According to DFT-PBEsol, Ta segregated at the Σ7 (321)[-111] symmetric tilt grain boundary in fcc Cu (solute coverage of one atom per 0.96 nm²) (remark: the same calculation in r2SCAN missed its lab check) has an E_seg at the most favorable segregation site, relative to a substitutional site in bulk Cu (negative if bound) of -0.79 eV.